DFT results

formula, symmetry, theory, average distance between La and its 9 nearest neighbours [Å], average distance between Sc and its 9 nearest neighbours [Å]
LaScTa2O8, Cm, PBEsol, 2.618, 2.525